Computed values

Compound	Symmetry	Case	Method	Remark	Result
MnCa3N3	P63/m, no. 176	-	r²SCAN	-	volume 16 Å³ per atom
Ti2HfAgSe6	P-31m, no. 162	(2-1-11) slab	r²SCAN	-	work function 5.0 eV
Mn4Y3CaSrNaK2O16	P-1, no. 2	-	r²SCAN	-	magnetic moment 0.0 μB per atom
In4AsP3	Pmn21, no. 31	-	r2SCAN+rVV10	-	formation energy -0.3 eV per atom
AlZnNi2	Fm-3m, no. 225	(111) slab, spin-unpolarized	r²SCAN	-	surface energy 2.1 J/m²
Cd2PbS3	P-3m1, no. 164	-	r²SCAN	-	bulk modulus 73 GPa
OsCoGe2	P21, no. 4	-	r²SCAN	-	density 12.01 g/cm³; energy above competing phases 94 meV/atom; cohesive energy 5.13 eV/atom
AlPdF5	C2/c, no. 15	(001) slab	r²SCAN	may be polar	surface energy 0.8 J/m²
Ir2AlO6	P42/mnm, no. 136	-	r²SCAN	-	bulk modulus 274 GPa
CoNi8	I4/mmm	-	r²SCAN	-	volume 11 Å³ per atom
Hf2CI2	P-3m1	-	r2SCAN+rVV10	-	barrier to sliding 1.98 meV/Å²; barrier to sliding, at the harder gap if there are two 1.98 meV/Å²
Al3CuAs2Se2	P-4m2, no. 115	(001) slab	r²SCAN	-	surface energy 0.3 J/m²